DFT results

formula, space group, system, functional, calculated energy band gap [eV]
PdRhIn2, Fm-3m, on the lattice of PdNiIn2, HISS+SOC, 0.00
LuFCl₂, C2/c, 12 GPa, DSH, 7.80
Zr₂NiAl₈, P4/mmm, -, r2SCAN+SOC, 0.00
LuAs₂O₄Cl, P4/mmm, in the LuSb₂O₄Cl lattice, HSE, 1.36